formula  space group  case  functional  result
B2 PdCu  -  Re incorporated on the Cu sublattice, 1 in 16  DFT-HSE06  density of states within about 0.4 eV of the Fermi level 0.302 states/eV per atom
TiNbV4  F-43m  -  optB88-vdW  density of states within about 0.4 eV of the Fermi level 1.596 states/eV per atom
FeZrF6  Fm-3m  O substituting for F, 16.7% O  DFT-r2SCAN  density of states within about 0.4 eV of the Fermi level 0.000 states/eV per atom; net spin moment of the cell 5 μB; largest spin moment on one atom 4.017 μB
monoclinic intermetallic RuCuAl$_6$  P2/m, monoclinic  -  DFT-HSE06  density of states within about 0.4 eV of the Fermi level 0.310 states/eV per atom
MAX-phase Mo$_2$GaC  -  Br incorporated on the C sublattice, 1 in 8  r2SCAN+D3(BJ)-ATM  density of states within about 0.4 eV of the Fermi level 0.509 states/eV per atom
hexagonal zirconium lead selenide (Zr$_5$Pb$_3$Se)  P6$_3$/mcm, hexagonal  Te incorporated on the Se sublattice, 1 in 4  DFT-HSE06  density of states within about 0.4 eV of the Fermi level 0.354 states/eV per atom
tetragonal lanthanum ruthenium zinc carbide (LaRu$_2$Zn$_2$C)  P4/mmm, tetragonal  Si incorporated on the C sublattice, 1 in 4  DFT-r2SCAN  density of states within about 0.4 eV of the Fermi level 0.422 states/eV per atom
orthorhombic palladium mercury rhodium oxide (PdHgRh$_2$O$_6$)  Cmmm, orthorhombic  P incorporated on the O sublattice (2-fold site), 1 in 18  DFT-r2SCAN  density of states within about 0.4 eV of the Fermi level 0.619 states/eV per atom